- intermediate of the gas-phase ligand exchange Ru(acac)3 + BH3 → RuH(acac)2 + BH2OC(CH3)(CHC(CH3)(O)), doublet, with both the old and the new bonds; acac: acetylacetonate: ωB97X-D3(BJ) d(B–O) for the bond formed by the reaction 1.50 Å, Mayer bond order for the boron–oxygen bond established in the course of the reaction 0.83
- bare monoclinic ZrO2(-111), C atom (bonded to 2 F and C) of intact adsorbed hexafluorobutadiene, coverage 0.75 per nm²: r²SCAN ΔSCF on r²SCAN+rVV10 geometries (remark: its lab check passed, but had no case like this; at best metastable, as a reacted form is lower) C 1s binding energy (referenced to the vacuum level of the adsorbate-free surface, calibrated to one measured line) 294.61 eV